First-principles data

GaBi (Pbcm) was studied in r2SCAN+rVV10, where its width of the hyperbolic range of photon energy equals 0.00 eV, its chroma C* equals 2, its lightness L* equals 86, its redness a* equals 1, its yellowness b* equals 2 and its least plasma energy over polarisations equals 1.25 eV. cubic perovskite ScRh3B was studied in r2SCAN, where its shear modulus equals 104 GPa and its Young's modulus equals 268 GPa. Within r2SCAN, Sc3HfN4 (Pm-3m) (wavelength: 633, thickness: 10) is found to have a least plasma energy over polarisations of 5.08 eV, a ratio of the second-greatest to the greatest of the three principal plasma energies of 1, a width of the clear window above the lowest plasmon of 0.73 eV, a reflectance at 633 nm of 2 %, a plasmonic quality −ε1/ε2 at 633 nm of 0.00 and a lightness L* of 35. Zn2SnS4 (I-42m) was studied in r2SCAN, where its shear modulus equals 25 GPa and its Young's modulus equals 62 GPa.